DFT results

Ir (Fm-3m), interstitial N at the 1/2⟨110⟩ edge dislocation, Burgers vector 1/2⟨110⟩, line along ⟨112⟩, glide plane (111), one defect per 9.4 Å of line
functional: DFT (PBEsol)
shortest bond length of N at the dislocation core: 1.92 Å
Löwdin Q(N), core site: -0.60 e
distance of the lowest-energy site from the dislocation core centre: 3.3 Å
excess Voronoi volume of its most stable site in the clean dislocation core: 6.2 %

C (Fd-3m), substitutional N on the C site at the 30° Shockley partial dislocation, Burgers vector 1/6⟨112⟩, line along ⟨110⟩, glide plane (111), core structure: glide set, with its core atoms paired along the line, one defect per 10.1 Å of line
functional: DFT (r2SCAN)
d_min(N–X) in bulk, X = any neighboring atom, charge state +1: 1.56 Å
Löwdin charge of N in the bulk, charge state +1: 0.00 e

Rh (Fm-3m), nitrogen interstitial at the 60-degree dislocation with a 1/2⟨110⟩ Burgers vector, b = 1/2⟨110⟩, line direction ⟨110⟩, slip plane (111), defect spacing of 8.0 Å along the line
functional: DFT (PBEsol)
shortest interatomic distance to N in the bulk crystal: 1.99 Å
Löwdin charge of N in the bulk: -0.58 e